Calculated properties

crystal; space group; system; method; remark; result
H-terminated Si(100)-(2×1) with one H per dimer atom; -; reaction Si-H* + BCl3 → Si-Cl* + BHCl2 (ligand's swap with surface hydrogen), 1.18 nm² cell; HSE06-D3(BJ)//r²SCAN+rVV10; not checked against measurements; "adsorption energy prior to reaction (negative values indicate binding) -0.37 eV; energy of reaction ΔE_r (reactants and products both separated) -0.26 eV; energy of the adsorbed products relative to the separated reactants, prior to desorption -0.44 eV; ΔE for desorption of the volatile product 0.18 eV"
homogeneous gas-phase protolytic reaction between Ga(C2H5)3 and CH3CH2OH producing Ga(CH3CH2O)(C2H5)2 and C2H6; -; -; ωB97M-V//ωB97X-D3(BJ); this method missed its lab check on activation energies; ΔH‡ (298 K, singlet path, vs. separated reactants) 26.8 kJ mol⁻¹
uncovered monoclinic ZrO2 (001); -; etch step CHF3(g) → CF2 (near the surface, with no covalent bond to it) + F (on 2 Zr) + H (on 1 O) (CHF3 breaking its C-F bond), 1.07 nm² cell; r²SCAN+rVV10; the surface is metastable, as it has a lower form; "ZPE contribution to the adsorption energy of the unreacted adsorbed state 0.03 eV; difference in zero-point vibrational energy between the product and the separated reactants -0.08 eV"
TiI4/SiH3Cl thermal ALD process for TiSi on Si-terminated TiSi(210) (b < c < a setting); -; doses: 10 Pa for 2 s then 100 Pa for 10 s, with 5 s purges; a mean-field microkinetic model on optB88-vdW//rev-vdW-DF2 (worse than guessing on published processes); "this model missed its lab check; some by-products' volatility is assumed; no growth of TiSi; that may be false, as this functional puts deposition too far uphill"; "net Si GPC at 400 °C 0.00 atoms/nm²; net Ti GPC at 400 °C 0.00 atoms/nm²"
hydroxyl-terminated wurtzite ZnO(0001) with bridging OH at a surface density of 5.6 nm⁻²; -; "C atom (in CHO; bonded to H and O, and to O of the surface) of reacted HCOOH (split into OH (on Zn) and CHO (on O and Zn)), coverage 0.92 per nm²"; PBEsol ΔSCF on r²SCAN+rVV10 geometries; "the slab has an unscreened polarization field; the slab's own field lowers the top's lines by roughly 0.2 eV against the substrate's; other products may be lower; less sure, as electrons probably drifted into a level that the hole pulls down"; C 1s core ionization energy (relative to the vacuum level of the surface with no adsorbate, calibrated using one experimental peak) 291.76 eV
the aqueous oxidation of the Ge-Si bond of GeH2(SiH3)-SiH3 (a cluster model of SiGe) by Br2; -; 3 further explicit waters, etchant at 1 mol/L, one-step oxidation; LC-ωPBE-D3(BJ)/SMD//B3LYP-D4; "this method missed its lab check; the change with temperature is unreliable; ωB97M-V's barriers for Ge and SiGe are far above those from measured etch rates"; log10 of the pseudo-first-order Eyring rate constant per bond in s⁻¹ at 80 °C and 1 mol/L etchant -7.0
amorphous In-Ga-Zn oxide (In:Ga:Zn = 2:3:1); -; "O atom (bonded to 2 In and 1 Ga; 1.96 Å from the defect) at interstitial H (charge +1; as a hydroxyl; nearest metals Ga at 2.4 Å, Ga at 2.5 Å, In at 2.7 Å, Ga at 2.9 Å and Ga at 3.0 Å)"; r2SCAN meta-GGA; "such values missed their lab check; a learned potential made the glass"; "¹⁷O quadrupolar coupling constant C_Q 4.46 MHz; asymmetry parameter η of the electric field gradient tensor 0.47"
interstitial H near the interface of orthorhombic Hf0.5Zr0.5O2(100) on amorphous Al2O3; -; 5.4 Å into the amorphous Al2O3 from interface 2, bonded to 1 O at charge +1, bonded to 2 Al at charge -1; HSE06 hybrid DFT; one site in one model; "net magnetic moment (spin only) in charge state +1 0.00 μB; shortest bond length of the H atom, to O, charge state +1 0.991 Å; IAO partial charge on H (charge state +1) 0.39 e"
amorphous La2Si2O7; -; reaction Si-O + CH3OH → Si-OCH3 + H-O of one molecule with one Si-O bond, at one 1.62 Å bond picked for a low transition state, with the attacked Si bonded to 4 O, and the leaving O to 1 Si and 2 La at angles of 85° and 125° to the bond; transition-state theory on r²SCAN+rVV10; "not checked against measurements; a learned potential made the glass; other bonds change too; may be several orders of magnitude too high; the search is unsure in glasses with a metal; includes the molecule's move from another atom, where it may react more easily; rough, as the saddle's unstable mode wasn't resolved; no tunnelling or back reaction"; intrinsic rate constant at 25 °C with the molecule in place at the bond (log10 of the value in s⁻¹) -4.3
beta-Ga2O3; C2/m; Br on O's site, charge +2, spin 1/2, on the O site with 3 Ga at a mean 1.91 Å, about C1 symmetry, nucleus: Ga with 5 O at 1.90 to 2.07 Å and 1 Br at 2.49 Å, 3.83 Å from the atom with the most spin; DD-PBE0 on HSE06 geometries; "this charge is never the stable one; the isotropic part lacks core polarization"; "⁶⁹Ga isotropic hyperfine coupling -9.14 MHz; anisotropic part (A∥ − a_iso)/2 of the ⁶⁹Ga hyperfine interaction 0.27 MHz"
antipolar orthorhombic Pbca Hf0.5Zr0.5O2 with a beryllium cation fraction of 3.12% and a compensating oxygen-vacancy concentration of 1.56% of O sites; -; clamped to the polar phase's (111) plane at -2% biaxial strain, in its own lowest orientation, one quasi-random Zr16Hf15BeO63 cell; HSE06 on r²SCAN+rVV10 geometries; not checked against measurements; theoretical band gap (counting any defect levels) 5.49 eV
calcium-doped wurtzite Zn0.67Mg0.33O (16.7% of cation sites); -; stress-free, one quasi-random Zn24Mg16Ca8O48 cell; HSE06 hybrid DFT; not checked against measurements; "ε_11^S (static, ⊥ c) 7.06; static dielectric tensor component ε_33 at fixed strain 8.57"
SiF4 adsorbed on a free monolayer of WS2; -; coverage 0.72 per nm², intact; r²SCAN+rVV10; -; "adsorbate charge state from Bader charge analysis (net charge, electron gain negative) -0.03 e; adsorption-induced change in vacuum level, ΔE_vac 0.02 eV"
SiH3SiH2 adsorbed on Si-terminated IrSi(011) (axes b < a < c) precovered with 10.2 F per nm²; -; 1.57 nm² cell; rev-vdW-DF2; "the surface itself rearranges; the layer rearranges into a lower form than its reference; an adsorbed state may be short-lived; the layer has a lower arrangement that the search missed; the search may have missed a lower arrangement of the layer; may include a further rebuilding of the surface"; "shortest interfacial Si–Ir bond, adsorbate Si to surface Ir 2.33 Å; shortest interfacial H–Ir bond, adsorbate H to surface Ir 1.65 Å; length of the longest Si-H bond within the adsorbed species 1.85 Å; d(Si–Si) in the adsorbate 2.37 Å"
Ge-I; -; interstitial chromium atom, at the measured lattice, charge +1, spin 5/2, about Td symmetry, nucleus: Cr with 10 Ge at 2.57 to 2.86 Å, part of the defect and with the most spin; DD-PBE0 on HSE06 geometries; -; local spin population from Voronoi analysis 3.998 electrons
amorphous Al2O3 with 7.2 OH per nm²; -; "band of the O-H stretch of hydrogen-bonded OH bonded to two Al (the lower in wavenumber of 2 such; one mode per cell) at the reacting site after the step O-H* + HfCl4 → O-HfCl3* + HCl, 1.1 nm² cell"; DFT (PBEsol); "one small patch, and a learned potential made the glass; other bonds also changed, which the equation doesn't show; the product may have lower forms"; avg. bond length (stretching bonds) 1.043 Å
Si4O5N2 on Si(001); -; "O atom (bonded to 2 Si at 1.62 to 1.65 Å with an angle of 168°; 4.4 Å from the defect's centre; 0.5 Å into the amorphous Si4O5N2 from the interface) at an O vacancy with added H (charge 0; spin moment 1 μB; 0.3 Å into the amorphous Si4O5N2 from the interface) in a stack"; r²SCAN ΔSCF on HSE06 geometries; "atoms' shifts narrowly missed their lab check; one small model of the interface; the mean of any spin-split line"; O 1s BE shift (reference: mean peak position inside the amorphous Si4O5N2, defect absent) -0.82 eV
reconstructed, initially clean β-Si3N4(0001) surface with 2.7 adsorbed Cl atoms per nm²; -; reaction 1/2 Cl2(g) → Cl(surface), 1.50 nm² cell; rev-vdW-DF2//r²SCAN+rVV10; "not checked against measurements; a rebuilt layer, which a real surface needn't reach; its edge-sharing tetrahedra may be unusually reactive"; mean differential reaction energy over the range from zero to this coverage -2.10 eV
CH2CH2CH2CHCH ring adsorbed on Al/Ru-terminated RuAl(110); -; -; optB88-vdW//rev-vdW-DF2; the same calculation in rev-vdW-DF2 missed its lab check; "adsorption energy (negative values indicate binding) -1.33 eV; formation energy with CH4(g) and H2(g) as reference states 3.48 eV"
pristine iridium (111) substrate; -; Al atom (bonded to H and 2 C) of intact adsorbed AlHMe2, coverage 0.98 per nm²; r²SCAN+rVV10; at best metastable, as a reacted form is lower; "d(Al–H) 1.58 Å; shortest Al–C bond length 1.94 Å; d_max(Al–C) 1.98 Å; height above the topmost non-hydrogen atom of the adsorbate-free surface 4.2 Å"
protolysis reaction HfI4(g) + CH3CH(CH3)OH(g) → Hf(CH3CH(CH3)O)I3(g) + HI(g); -; -; PW6B95-D3(BJ)//ωB97X-D3(BJ); the same calculation in ωB97M-V missed its lab check on transition metals' reaction enthalpies; reaction enthalpy ΔH_r (298 K) -25.1 kJ mol⁻¹
Sr in place of Hf paired with a vacancy of O at the 180° domain wall on (100) in polar orthorhombic (Pca21) Hf0.5Zr0.5O2; -; with the tetragonal pattern reversed and the polar layers in register, cations ordered in planes that alternate along c, charge 0, defect at (0, 0, 0) and (0.25, -0.25, 0.25) of the non-polar parent's cell, 3-fold O site, one defect per 51 Å² of wall, wall moving with oxygen crossing the cation plane; LDA on r²SCAN+rVV10 geometries; not checked against measurements; total barrier to moving the same area of domain wall with no defect present 0.138 eV
reactant complex of the gas-phase oxygen transfer Cu(acac) + N2O → CuO(acac) + N2; -; "singlet; acac: acetylacetonate"; PBE0-D3(BJ)//ωB97X-D3(BJ); not checked against measurements; H − H(separated reactants) at 298 K -70.0 kJ mol⁻¹
m-HfO2; -; defect pair of an yttrium dopant on a hafnium site and a silicon dopant on a hafnium site, charge 0, spin 1/2, about C1 symmetry; r²SCAN on HSE06 geometries; a lower, rearranged state exists; "integrated spin density summed over all Hf sites -0.02 electrons; integrated spin density summed over all O sites 1.02 electrons; integrated spin density summed over all Si sites -0.01 electrons; integrated spin density summed over all Y sites 0.00 electrons"